First-principles data

When Cl6 Fr2 Te1 in Fm-3m (under biaxial strain of +2.4% in the (110) plane) is calculated with HSE06 hybrid DFT, the computed band gap is 3.63 eV.
We ran GW (G0W0 from PBE) on Cd3 Mg3 S1 Se5 in P3m1 and found that its computed minimum direct band gap is 2.264 eV.
We ran SOGGA on Au3 V1 in Pm-3m (at the lattice parameters of VPt3) and found that its magnetization M is 0.85 μB per atom.
We ran GAM on InAlTe2 in Cm (+1.5% uniaxial strain along [100]) (remark: doubtful: it relaxed to a cell whose proportions differ from the given one's by over 8%) and found that its average volume per atom is 39.3 A^3/atom.
When Se2 Zr3 in I4/mmm (pressure: 4.5 GPa) is calculated with GFN1-xTB (tight binding), the average volume per atom is 22.4 A^3/atom.
When InBi in P4/nmm is calculated with DFT (PBEsol) (remark: without LO-TO splitting), the maximum zone-center phonon frequency (no LO-TO splitting) is 121 cm^-1.
When Ag3 Al6 Co1 Ni2 in Pm is calculated with PBEsol+DMFT, the maximum dynamically screened moment of a d shell in the paramagnetic state is 0.275 μ_B, the largest instantaneous d-shell magnetic moment is 1.339 μ_B and the mass enhancement m*/m is 1.275.
We ran HSE06 hybrid DFT on Ti2GaC in R3m and found that its ΔHf is -0.87 eV atom⁻¹.
When O4 Ti1 V1 in Pmc21 is calculated with MS2, the magnetization M is 0.17 μB per atom.
When C2H6O6 in P21/c (pressure: 3 GPa) is calculated with optPBE-vdW (remark: doubtful), the direction-averaged hole mass mh (harmonic mean) is 1.620 m0.
When Bi1 Ca1 Cu1 in Pnma is calculated with r2SCAN meta-GGA (remark: doubtful: it relaxed to a cell whose proportions differ from the given one's by over 8%), the ΔHf is -0.58 eV atom⁻¹.
We ran HSE06 hybrid DFT on Ce2 Fe3 Ge9 La1 in Fmm2 (under biaxial strain of +1% in the (001) plane) and found that its computed band gap is 0.00 eV.
We ran r2SCAN meta-GGA on Au6 Ge1 O8 S1 in I41/amd (at the lattice parameters of Ag6GeSO8) and found that its density of states within about 0.4 eV of the Fermi energy is 0.281 states/eV per atom.
When F2 Fe2 O4 Sr3 in I4/mmm is calculated with r²SCAN+rVV10, the ΔHf is -2.74 eV atom⁻¹.
We ran MS0 on Co3 Pd1 in P-6m2 (ferromagnetic) and found that its magnetization M is 1.42 μB per atom.
We ran HSE06 hybrid DFT on Fe1 In3 Ir4 in P4/mmm and found that its K0 is 212 GPa.
We ran HSE06+D3(BJ) on gold(III) chloride in P21/c (ε_biax = +2.25% in the (001) plane, all other strains zero) and found that its computed band gap is 2.42 eV.
When C6H4S4 in P21/c is calculated with r²SCAN+D3(BJ), the cell parameter a is 13.66 Å, the b-axis lattice constant is 3.896 Å, the c-axis lattice parameter is 17.96 Å, the density ρ is 1.788 g/cm^3, the average nearest-neighbour interatomic distance is 1.307 Å and the conventional unit-cell parameter β is 127.5 °.
When Bi2 N2 O2 Si1 in P-3m1 is calculated with MACE-MPA-0 (machine-learned potential), the average volume per atom is 17.3 A^3/atom.
When N4 Sc2 Ta1 Zr1 in P2/m (uniaxial [001] strain of +2.25%) is calculated with PET-OMat-S (machine-learned potential), the average volume per atom is 11.5 A^3/atom.
We ran r2SCAN meta-GGA on Cd3 S2 Se2 Sn1 in Pmm2 and found that its density ρ is 6.207 g/cm^3, its average nearest-neighbour interatomic distance is 2.792 Å, its cell parameter a is 4.008 Å, its b-axis lattice constant is 5.663 Å, its c-axis lattice parameter is 7.992 Å and its average of the 6 shortest interatomic distances from the Cd site is 2.820 Å.
When V9MoW in Cm (at 4.5 GPa) is calculated with SG4, the density of states within about 0.4 eV of the Fermi energy is 1.331 states/eV per atom.
When Pt2Mo-type VNi2 in Immm (+4.5% shear strain between [010] and [100]) is calculated with MS-PBEl, the density of states within about 0.2 eV of the Fermi energy is 0.826 states/eV per atom and the mean Fermi velocity ⟨vF⟩ is 3.586 10⁵ m/s.
We ran r2SCAN meta-GGA on Ni1 P2 Si1 in P-4m2 (under biaxial strain of +1% in the (001) plane) and found that its density of states within about 0.2 eV of the Fermi energy is 0.419 states/eV per atom, its mean Fermi velocity ⟨vF⟩ is 5.118 10⁵ m/s, its strain-induced change in total energy is 1.398 meV atom⁻¹ and its mean in-plane stress σ∥ (positive = tensile) is 1.177 GPa.
We ran TASK on Ga1 Pd2 Pt6 in Imm2 and found that its density of states within about 0.2 eV of the Fermi energy is 0.929 states/eV per atom.
We ran HSE06+D3(BJ) on C7H8S in P21 and found that its computed band gap is 4.75 eV.
When B3 Ni2 in P63/mmc is calculated with r2SCAN meta-GGA, the average volume per atom is 8.3 A^3/atom.
When Rb2CaMgSb2 in P-4m2 (+1% uniaxial strain along [001], other dimensions held) is calculated with evGW0@r²SCAN, the computed band gap is 2.18 eV.
When Ge2 Pt3 Si1 Ti3 in Imm2 is calculated with DFT (PBEsol), the ΔHf is -0.93 eV atom⁻¹.
We ran DFT (PBEsol) on Cd4 Hf3 O12 Sn1 in P-1 (uniaxial [001] strain of -1.5%) and found that its median optical excitation energy is 7.459 eV, its strain-induced change in total energy is 2.347 meV atom⁻¹ and its longitudinal stress in uniaxial tension (+) or compression (−) is -3.901 GPa.
When As1 B2 Ga4 N4 P1 in Cm is calculated with DFT-LDA (remark: doubtful), the effective mass of electrons is 0.22 m0.
When Na2Se5 in C2/m is calculated with GW (G0W0 from HSE06), the computed band gap is 1.47 eV.